formula & symmetry & method & K$_0$ [GPa] \\
\hline
trigonal poly(dicarbon monofluoride) (C$_2$F) & P$\bar{3}$m1 & r2SCAN+rVV10 & 130 \\
tetragonal Zr$_2$Pd$_3$ZnIn$_2$ & P$\bar{4}$m2 & r²SCAN & 138 \\
tetragonal SrUF$_6$ & P4$_2$/m & r2SCAN+rVV10 & 52 \\
orthorhombic YbMgAg & Pnma & GGA-PBE & 43 \\